At the HSE06 level, LuGa2N3 in Imm2 (on the lattice of LuAl2N3) (remark: without LO-TO splitting) shows a highest optical phonon frequency at Γ of 717 cm^-1.
According to PBEsol, SrIn3 in R-3m, No. 166 (remark: without LO-TO splitting) has a highest optical phonon frequency at Γ of 141 cm^-1.
At the PET-OMAD-S (machine-learned potential) level, Hg2ZnSeTe2 in Imm2, No. 44 (-3.6% strain along [100], no Poisson relaxation) (remark: without LO-TO splitting) shows a highest optical phonon frequency at Γ of 198 cm^-1.
At the r²SCAN level, LiTiNO in Pmmn, No. 59 (remark: without LO-TO splitting) shows a highest optical phonon frequency at Γ of 656 cm^-1.